With PET-OMAD-S (machine-learned potential), we obtain for Cd5Pb3Sn2Se4Te6 [C2] (remark: doubtful: the cell and its end members may not have kept one structure) an energy of mixing from Pb4SnSe2Te3 and Cd4SnSe2Te3 in the Imm2 structure of 17.07 meV/atom.